Task: estimate the r2SCAN result for monoclinic Cs3 Sn3 Sr1 Tl1 (space group P21/m).
Answer: calculated smallest valence-to-conduction band separation at the same k-point 0.55 eV

Task: estimate the PBE result for rhombohedral CsSnCl3 (cesium tin trichloride) (space group R-3c).
Answer: magnetic moment per atom 0.00 μ_B/atom